First-principles data

Calculations on V2MoSi2 in P4/mbm with HSE yield a formation enthalpy of -0.51 eV per atom.
With rev-vdW-DF2, we obtain for SnAsSe in Pnna a formation enthalpy of -0.17 eV per atom.